hybrid DFT (HSE06) run on ScAu8Ga2 [P-1], (010) surface, 9.8 Å film finished: density of states within about 0.2 eV of the Fermi level = 0.253 states/eV per atom
hybrid DFT (HSE06) run on Pt2Ni5 [C2/m], (100) surface, 4.0 Å film finished: density of states within about 0.2 eV of the Fermi level = 0.150 states/eV per atom, spin polarisation near the Fermi level = 53.92 %, largest spin moment on one atom = 1.360 μB
GAM run on AuAg5 (10-10) [P-62m], 17.1-Å-thick slab (remark: doubtful) finished: density of states within about 0.2 eV of the Fermi level = 0.255 states/eV per atom
DFT (PBEsol) run on LuCuAl (10-10) [P-62m], 18.1-Å-thick slab (remark: doubtful) finished: density of states within about 0.2 eV of the Fermi level = 0.535 states/eV per atom
hybrid DFT (HSE06) run on GdNiAl [P-62m], (10-10) surface, 11.8 Å film finished: density of states within about 0.2 eV of the Fermi level = 0.534 states/eV per atom, spin polarisation near the Fermi level = 20.14 %, largest spin moment on one atom = 7.249 μB
DFT (PBEsol) run on AgSbSe3 (100) [C2/m], 13.6-Å-thick slab finished: density of states within about 0.2 eV of the Fermi level = 0.557 states/eV per atom
DFT (PBEsol) run on Ti5CN4 (110) [I4/mmm], 8.4-Å-thick slab finished: density of states within about 0.2 eV of the Fermi level = 0.393 states/eV per atom
HISS run on Zr2CoGe [P21/m] finished: density of states within about 0.2 eV of the Fermi level = 0.728 states/eV per atom
DFT (r2SCAN) run on Mg6MnGa2 (10-10) [P-62m], 6.9-Å-thick slab (remark: not the ground state) finished: density of states within about 0.2 eV of the Fermi level = 0.505 states/eV per atom, spin polarisation near the Fermi level = -20.58 %, largest spin moment on one atom = 4.318 μB
r²SCAN+SOC run on CaRhSi (100) [P4/nmm], 14.3-Å-thick slab finished: density of states within about 0.2 eV of the Fermi level = 0.521 states/eV per atom
hybrid DFT (HSE06) run on Hf4ZnInC2 (11-20) [P-6m2], 6.5-Å-thick slab finished: density of states within about 0.2 eV of the Fermi level = 0.511 states/eV per atom
r²SCAN+D3(BJ) run on Cu4As (110) [I4/m], 12.3-Å-thick slab finished: density of states within about 0.2 eV of the Fermi level = 0.248 states/eV per atom
HSE12s run on ordered W0.625Mo0.375 (110) [P4/mmm], 6.7-Å-thick slab (remark: doubtful) finished: density of states within about 0.2 eV of the Fermi level = 0.637 states/eV per atom
r²SCAN+rVV10 run on HfPdAu2 [Pmmn] finished: density of states within about 0.2 eV of the Fermi level = 0.373 states/eV per atom
DFT (r2SCAN) run on Nb2Co7 (001) [C2/m], 17.5-Å-thick slab (remark: doubtful) finished: density of states within about 0.2 eV of the Fermi level = 0.986 states/eV per atom, spin polarisation near the Fermi level = -42.72 %, largest spin moment on one atom = 1.804 μB
hybrid DFT (HSE06) run on ζ-Fe2N-type CV2 (001), 7.5-Å-thick slab finished: density of states within about 0.2 eV of the Fermi level = 0.304 states/eV per atom